Within ωB97X-D3(BJ), gaseous MoF5(NH2)⁺ (doublet, cation of: amidopentafluoromolybdenum) is found to have a largest F-Mo-N angle of 180 degrees.